{"compound": "orthorhombic CdSO4", "space_group": "Cmcm", "method": "HSE06 with spin-orbit coupling", "computed band gap [eV]": 5.03}
{"compound": "orthorhombic CaMg2Au", "space_group": "Cmcm", "method": "r2SCAN", "average volume per atom [Å³ per atom]": 23.9}
{"compound": "Ce11O20", "space_group": "P-1", "method": "r2SCAN", "crystal density [g cm⁻³]": 6.76, "formation energy ΔEcp relative to the most competing phases [meV atom⁻¹]": -2, "cohesive energy of the solid [eV per atom]": 6.99}
{"compound": "orthorhombic Sr2SnS4", "space_group": "Ama2", "method": "r2SCAN", "m*_DOS,e [m₀]": 0.52, "valence-band DOS effective mass [m₀]": 5.21, "minimum energy separation to the next conduction band for states near the CBM [eV]": 0.29, "electron effective mass in the lightest direction [m₀]": 0.46, "heaviest principal electron mass [m₀]": 0.65, "energy separation between the CBM and the opposite-spin conduction band edge [eV]": 0.00}
{"compound": "BaMn(CO3)F2", "space_group": "P63/m", "system": "neutral O vacancy", "method": "r²SCAN+U", "total magnetic moment difference (cell with one vacancy minus perfect cell) [Bohr magnetons]": 0.00}
{"compound": "rhombohedral CaMg3(CO3)4", "space_group": "R32", "system": "(11-23) face", "method": "r2SCAN", "γ_surf [J m-2]": 0.77}
{"compound": "rhombohedral Sc8Ti9WB36", "space_group": "R-3m", "system": "(10-11) face", "method": "r2SCAN", "γ_surf [J m-2]": 3.49}
{"compound": "Sr24Hf6O35Se", "space_group": "P1", "system": "(120) surface", "method": "r2SCAN", "γ_surf [J m-2]": 0.79}
{"compound": "Ba2FeZr3F20", "space_group": "P1", "method": "HSE06", "computed Eg (direct) [eV]": 2.96}
{"compound": "monoclinic Y7ScTa24N48", "space_group": "Cm", "method": "r²SCANh", "computed band gap in the presence of spin-orbit coupling [eV]": 1.35, "crystal density [g cm⁻³]": 10.49, "formation energy ΔEcp relative to the most competing phases [meV atom⁻¹]": 65}
{"compound": "monoclinic SrMg11Pt", "space_group": "C2/m", "method": "r2SCAN", "bulk modulus B0 [GPa]": 43}
{"compound": "monoclinic PdSnSe3", "space_group": "C2/m", "method": "r²SCAN+rVV10", "crystal density [g cm⁻³]": 5.80, "formation energy ΔEcp relative to the most competing phases [meV atom⁻¹]": 46, "cohesive energy of the solid [eV per atom]": 3.58}
{"compound": "orthorhombic TbRe2SiC", "space_group": "Cmcm", "method": "r2SCAN", "crystal density [g cm⁻³]": 12.23, "formation energy ΔEcp relative to the most competing phases [meV atom⁻¹]": -34, "density of states at the Fermi level [per eV per atom]": 0.43}
{"compound": "orthorhombic Hf3SiC", "space_group": "Cmcm", "system": "isolated Zn impurity", "method": "r2SCAN", "solution energy of Zn [eV]": 0.06, "enthalpy of solution of Zn at saturation [eV]": 0.25, "relaxation volume of the Zn solute [Å³]": 2.3}
{"compound": "CrO2", "space_group": "Pnma", "experimental value": "CrO2 (P42/mnm): cohesive energy = 5.16 eV per atom; CrO2 (tetragonal, P42/mnm): density = 4.89 g/cm³ (298 K)", "method": "r2SCAN", "crystal density [g cm⁻³]": 4.50, "formation energy ΔEcp relative to the most competing phases [meV atom⁻¹]": 71, "cohesive energy of the solid [eV per atom]": 5.17, "density of states at the Fermi level [per eV per atom]": 0.19}
{"compound": "hexagonal YCo(CN)6", "space_group": "P63/mmc", "system": "aluminum interstitial", "method": "r2SCAN", "binding energy of a single interstitial Al atom [eV]": -2.80, "single-Al insertion potential [V]": -0.93, "excess volume of the cell with one added Al atom over the pristine cell [Å³]": 2.7, "net spin moment change of the simulation cell after inserting one aluminum atom [Bohr magnetons]": 1}
{"compound": "Sc2Zn3Si", "space_group": "Pmc21", "system": "(011) surface", "method": "RPBE", "remark": "on the first side of (011), next to Sc, Si and Zn", "dissociative chemisorption energy of N2 with fragments on neighbouring sites at the RPBE level [eV]": -2.31}
{"compound": "tetragonal CdBeO2", "space_group": "I-42d", "method": "G0W0 with spin-orbit coupling", "computed band gap [eV]": 3.42}
{"compound": "monoclinic Pb3TiO5", "space_group": "P21", "system": "(1 0 1) face", "method": "r²SCAN+rVV10", "electron affinity (semilocal DFT) [eV]": 2.57, "E_vac − E_VBM (semilocal DFT) [eV]": 5.52}
{"compound": "Mg2HgSe3", "space_group": "Cc", "method": "r2SCAN", "heat of formation [eV per atom]": -1.05}
{"compound": "orthorhombic ordered AlAs0.25P0.75", "space_group": "Amm2", "method": "HSE06", "computed band gap [eV]": 2.00}
{"compound": "NaCaBN2", "space_group": "I-4m2", "method": "HSE06", "computed band gap [eV]": 3.00}
{"compound": "Pt6AlSn", "space_group": "P4/mmm", "method": "r2SCAN", "crystal density [g cm⁻³]": 17.61, "formation energy ΔEcp relative to the most competing phases [meV atom⁻¹]": 1, "cohesive energy of the solid [eV per atom]": 5.68, "density of states at the Fermi level [per eV per atom]": 0.48}
{"compound": "monoclinic SnSe3", "space_group": "P21/m", "method": "rev-vdW-DF2", "heat of formation [eV per atom]": -0.17}
{"compound": "rhombohedral Sb4Te3", "space_group": "R-3m", "method": "r²SCAN+D4", "bulk modulus B0 [GPa]": 32}
{"compound": "hexagonal Sc5Ge3N", "space_group": "P63/mcm", "system": "(10-12) face", "method": "r2SCAN", "vacuum work function [eV]": 3.92}
{"compound": "monoclinic Y2FeCrO6", "space_group": "P21/c", "system": "(0 0 1) face", "method": "r²SCAN+U", "γ_surf [J m-2]": 1.56}
{"compound": "α-La2S3", "method": "r2SCAN", "magnetic moment [Bohr magnetons per atom]": 0.00}
{"compound": "tetragonal Er2OsAl4Si2", "space_group": "I4/mmm", "method": "r2SCAN", "average volume per atom [Å³ per atom]": 18.6}
{"compound": "tetragonal NaGdW2O8", "space_group": "I-4", "method": "r²SCAN+U+rVV10", "bulk modulus B0 [GPa]": 88}
{"compound": "monoclinic MoAg8Ge7Si8P24", "space_group": "Cm", "method": "r2SCAN", "average volume per atom [Å³ per atom]": 20.1}
{"compound": "Zn8Te7Se", "space_group": "F-43m", "method": "HSE06 with spin-orbit coupling where it matters, averaged at 300 K, over all directions", "direction-averaged hole mass from HSE06 [m₀]": 0.47}